## cubic SrF2 (Fm-3m)
DFT (r2SCAN) results
electronic permittivity: 2.16
lowest optical vibration at Γ: 221 cm⁻¹
highest vibration at Γ, with the longitudinal shift: 388 cm⁻¹
mean frequency of the polar vibrations: 221 cm⁻¹
measured: electronic permittivity = 2.07 (fluorite)

## Si7AsH7 (Pm)
r2SCAN+rVV10 results
density: 2.08 g/cm³
energy above competing phases: 47 meV/atom
cohesive energy: 3.51 eV/atom

## YRh3C (Pm-3m)
DFT (r2SCAN) results
width of the hyperbolic range of photon energy: 0.00 eV
chroma C*: 6
lightness L*: 80
redness a*: -6
yellowness b*: 2
least plasma energy over polarisations: 1.97 eV

## strontium thioaluminate (I422)
hybrid DFT (HSE06) results
calculated least direct gap: 5.00 eV

## LiDySiO4 (Pnma)
DFT (r2SCAN) results
density: 5.20 g/cm³
energy above competing phases: 21 meV/atom

## ScHgH (P4/nmm)
DFT (r2SCAN) results
phonon-limited resistivity at 300 K: 60.0 μΩ cm

## ZrTa2Tc2Os (P3m1)
DFT (r2SCAN) results
phonon-limited resistivity at 300 K along the best direction in r2SCAN: 4.41 μΩ cm
ratio of the highest to the lowest resistivity by direction in r2SCAN: 1.03
phonon-limited resistivity at 77 K by Ziman's formula in r2SCAN: 0.57 μΩ cm
rise of the phonon-limited resistivity with temperature at 300 K in r2SCAN: 0.374 % per K
Drude lifetime of the electrons at 300 K in r2SCAN: 40.9 fs
plasma energy in r2SCAN: 5.18 eV

## MnGe3Te4 (P3m1)
r2SCAN+rVV10 results
density-of-states mass of the electrons: 1.59 mₑ
electron mass in the lightest direction: 0.45 mₑ
electron mass in the heaviest direction: 1.40 mₑ
electrons' distance to the next band at their edge: 0.16 eV
density-of-states mass of the holes: 0.07 mₑ
hole mass in the lightest direction: 0.04 mₑ

## LuBe5 (P6/mmm)
DFT (r2SCAN) results
phonon-limited resistivity at 300 K: 10.9 μΩ cm

## YNb2Si2C (P4/mmm)
r2SCAN+rVV10 results
formation energy: -0.61 eV/atom

## Pr3NbSb5 (P63/mcm)
r2SCAN+rVV10 results
spin polarisation of the current, negative for the minority spin: 0.0 %
root-mean-square Fermi velocity: 4.00 10⁵ m/s
lowest plasma frequency of any direction: 2.15 eV
resistivity times mean free path: 29.7 10⁻¹⁶ Ω m²
resistivity times mean free path, along the best axis: 18.7 10⁻¹⁶ Ω m²
resistivity times mean free path, along the worst axis: 42.2 10⁻¹⁶ Ω m²

## Hg5O (P-3m1)
r2SCAN+rVV10 results
volume: 20.4 Å³/atom

## YAl2AsSe6 (Pc)
r2SCAN+rVV10 results
volume: 26.6 Å³/atom

## RaHfSeS2 (Ima2)
r2SCAN+rVV10 results
formation energy: -2.04 eV/atom

## Rb4P21I (Cmcm)
r2SCAN+rVV10 results
density: 2.61 g/cm³
energy above competing phases: -15 meV/atom
cohesive energy: 3.41 eV/atom

## SmTcPO (P4/nmm)
PBEsol, fully quasi-harmonic results
mean linear thermal expansion at 300 K in the full quasi-harmonic approximation by PBEsol: 7.7 10⁻⁶/K